With r²SCAN+D4, we obtain for TaSe5 in Cmcm a mass per unit volume of 6.34 g/cm³, an energy relative to competing phases of 71 meV atom⁻¹ and a DOS(EF) of 0.24 per eV per atom.